Computed values

monoclinic Sc3Al5Ir4Co2Ni2 in Pm by HSE06 (remark: doubtful: it includes the strain energy of another functional's geometry) → formation energy from the elements -0.95 eV atom⁻¹